First-principles data

crystal, symmetry, system, theory, DOS within ~0.4 eV of EF [states/eV per atom]
TiNbPdZn, P4mm, "neutral Zn-on-Nb antisite, 32-atom cell", DFT (PBEsol), 0.767